Q: What does r2SCAN+rVV10 give for trisilylamine adsorbed on Si0.5Ge0.5(100)-(2×1), with one Cl on each dimer atom (coverage 0.82 per nm², intact) (remark: not checked against measurements; one random arrangement of the alloy; at best metastable, as a reacted form is lower in r2SCAN+rVV10)?
A: The adsorption energy (negative if bound) is -0.34 eV.

Task: estimate the r2SCAN+rVV10 result for WOCl$_{4}$ adsorbate on the clean (111) surface of iridium (0.98 intact molecules per nm²) (remark: this method missed its lab check; partly dissociated, with a bond stretched by over 18%; at best metastable, as a reacted form is lower in r2SCAN+rVV10).
Answer: adsorption energy (negative if bound) -2.93 eV

Q: What does HSE06-D3//r2SCAN+rVV10 give for BuOH adsorbed on hydroxylated monoclinic ZrO2(-111), with 4.5 bridging OH per nm² (0.75 intact molecules per nm²) (remark: not checked against measurements; a bond of the surface opens)?
A: The adsorption energy (negative if bound) is -1.61 eV.

Task: estimate the HSE06-D3//r2SCAN+rVV10 result for pyridine adsorbed on hydroxylated α-Al2O3(0001), with 15.3 bridging OH per nm² (coverage 0.73 per nm², intact) (remark: not checked against measurements).
Answer: adsorption energy (negative if bound) -0.70 eV

Task: estimate the r2SCAN+rVV10 result for HfCl4 adsorbed on bare bixbyite Y2O3(111) (coverage 0.52 per nm², intact) (remark: not checked against measurements; at best metastable, as a reacted form is lower in r2SCAN+rVV10).
Answer: adsorption energy (negative if bound) -3.87 eV

Q: What does rev-vdW-DF2//r2SCAN+rVV10 give for clean p(2×2) Si(100) with tilted (buckled) surface dimers and adsorbed HCl (0.85 intact molecules per nm²) (remark: the same calculation in r2SCAN+rVV10 missed its lab check; at best metastable, as a reacted form is lower in r2SCAN+rVV10)?
A: The adsorption energy (negative if bound) is -0.40 eV.

Q: What does rev-vdW-DF2 give for Ta(NMe2)5 adsorbed on bare Mo(110) (0.89 intact molecules per nm²) (remark: the same calculation in r2SCAN+rVV10 missed its lab check; partly dissociated, with a bond stretched by over 18%; at best metastable, as a reacted form is lower in r2SCAN+rVV10)?
A: The adsorption energy (negative if bound) is -2.12 eV.

Q: What does rev-vdW-DF2 give for Al(CH$_{3}$)ClF adspecies on the Al termination of Al$_{3}$Ti(110) (remark: this method missed its lab check)?
A: The adsorption energy (negative if bound) is -1.80 eV and the formation energy (against Al(s), CH4(g), HCl(g), HF(g) and H2(g)) is -3.60 eV.

Q: What does optB88-vdW//rev-vdW-DF2 give for CpH adsorbed on Ru(0001) (remark: the same calculation in rev-vdW-DF2 missed its lab check)?
A: The adsorption energy (negative if bound) is -2.21 eV and the formation energy (against CH4(g) and H2(g)) is 3.76 eV.

Q: What does RPA+rSE@PBEsol//r2SCAN+rVV10 give for H2O adsorbed on amorphous InGaZnO4 with 6.9 OH per nm² (coverage 0.86 per nm², intact) (remark: not checked against measurements; one small patch, and a learned potential made the glass; the surface is metastable, as it has a lower form)?
A: The adsorption energy (negative if bound) is -1.01 eV.

Q: What does r2SCAN+rVV10 give for AlCl3 adsorbed on fluorinated monoclinic HfO2(001), with 7.6 bridging F per nm² (coverage 0.95 per nm², intact) (remark: not checked against measurements; one of several forms of this termination; counts from the monomer, though the vapour can be largely dimers; the surface is metastable, as it has a lower form)?
A: The adsorption energy (negative if bound) is -2.41 eV.

Q: What does r2SCAN+rVV10 give for Si(OEt)4 adsorbed on bare rutile SnO2(110) (0.78 intact molecules per nm²) (remark: not checked against measurements; depends on the slab's thickness; at best metastable, as a reacted form is lower in r2SCAN+rVV10)?
A: The adsorption energy (negative if bound) is -2.75 eV.

Task: estimate the optB88-vdW//rev-vdW-DF2 result for HF adsorbed on Al/Co-terminated CoAl(110) (remark: the same calculation in rev-vdW-DF2 missed its lab check).
Answer: adsorption energy (negative if bound) -0.26 eV

Q: What does optB88-vdW//rev-vdW-DF2 give for C$_{2}$H$_{6}$ on Si-terminated TiSi(210) (b < c < a setting) (remark: the same calculation in rev-vdW-DF2 missed its lab check)?
A: The adsorption energy (negative if bound) is -0.40 eV and the formation energy (against CH4(g) and H2(g)) is 0.32 eV.

Task: estimate the rev-vdW-DF2 result for Rh(C$_{2}$H$_{4}$)$_{2}$(acac)* on Rh(211) (acac: acetylacetonate) (remark: this method missed its lab check).
Answer: adsorption energy (negative if bound) -2.76 eV and formation energy (against Rh(s), CH4(g), H2O(g) and H2(g)) 7.33 eV

Task: estimate the ωB97M-V//r2SCAN+rVV10 result for EtCOOH adsorbed on amorphous SiO2 with 4.1 OH per nm² (0.69 intact molecules per nm²) (remark: the same calculation in r2SCAN+rVV10 missed its lab check; one small patch, and a learned potential made the glass; the surface is metastable, as it has a lower form).
Answer: adsorption energy (negative if bound) -1.19 eV

Task: estimate the RPBE//rev-vdW-DF2 result for AlH2(MeCp) adsorbed on Al/Sc-terminated Al3Sc(111) (remark: the same calculation in rev-vdW-DF2 missed its lab check; some starts fell apart, so it may be short-lived).
Answer: adsorption energy (negative if bound) -0.96 eV and formation energy (against Al(s), CH4(g) and H2(g)) 6.89 eV

Task: estimate the rev-vdW-DF2 result for N$_{2}$ adspecies on the Si termination of NbSi$_{2}$(10-12) (remark: this method missed its lab check).
Answer: adsorption energy (negative if bound) -0.45 eV and formation energy (against NH3(g) and H2(g)) 1.24 eV

Task: estimate the vdW-DF2 result for CoCp(CO)2 adsorbed on bare W(110) (coverage 0.88 per nm², intact) (remark: the same calculation in r2SCAN+rVV10 missed its lab check; at best metastable, as a reacted form is lower in r2SCAN+rVV10).
Answer: adsorption energy (negative if bound) -2.02 eV

Task: estimate the HSE06-D3//r2SCAN+rVV10 result for hexafluorobutadiene adsorbed on hydroxylated anatase TiO2(001), with 4.7 terminal OH per nm² (0.78 intact molecules per nm²) (remark: not checked against measurements; the real surface's reconstruction is left out).
Answer: adsorption energy (negative if bound) -0.54 eV

Task: estimate the rev-vdW-DF2 result for CH$_{3}$C(CH$_{3}$)C(CH$_{3}$)CH$_{3}$* on mixed Ru/Si-terminated RuSi(110) (CsCl structure) (remark: this method missed its lab check).
Answer: adsorption energy (negative if bound) -0.77 eV and formation energy (against CH4(g) and H2(g)) 3.71 eV

Q: What does RPBE-D3//r2SCAN+rVV10 give for Ru(EtCp)2 adsorbed on β-Si3N4(0001) with 6.0 F and 6.0 NH per nm² (coverage 0.67 per nm², intact) (remark: not checked against measurements)?
A: The adsorption energy (negative if bound) is -0.68 eV.

Q: What does RPBE-D3//r2SCAN+rVV10 give for SiF4 adsorbed on hydroxylated wurtzite ZnO(10-10), with 3.0 terminal OH, 3.0 bridging OH and 3.0 H2O per nm² (coverage 0.75 per nm², intact) (remark: not checked against measurements)?
A: The adsorption energy (negative if bound) is -0.49 eV.

Q: What does optB88-vdW//rev-vdW-DF2 give for CpH adsorbed on Si-terminated Mo3Si(110) (remark: the same calculation in rev-vdW-DF2 missed its lab check)?
A: The adsorption energy (negative if bound) is -1.23 eV and the formation energy (against CH4(g) and H2(g)) is 4.74 eV.